Experiment gives HgS (phase not stated) an ionisation energy of 5.9 eV (photoelectric threshold). According to DFT-PBE, β-HgS (110) (12.5 Å thick film) has an ionization energy of 5.52 eV.
At the PBE+D4 level, ordered Al0.25Ga0.75Sb in P-43m, cubic shows a mean atomic volume of 28.9 Å³ per atom.
At the DFT-PBEsol level, Zn2SnSiO6 in R3 shows a directionally averaged hole effective mass (harmonic mean) of 2.447 mₑ, a shear modulus (VRH average) of 102.0 GPa, an E_VRH of 264.5 GPa, a largest normal-mode wavenumber at the simulation cell's Brillouin-zone center of 742.8 1/cm, an enthalpy of mixing ΔH_mix from the R3c end members ZnSnO3 and ZnSiO3 of 11.67 meV per atom and a ν (Hill average) of 0.296.
At the DFT-r2SCAN level, Nb5CN4 in I4/m, tetragonal (remark: doubtful: it includes the strain energy of another functional's geometry) shows an E_f of -1.06 eV/atom.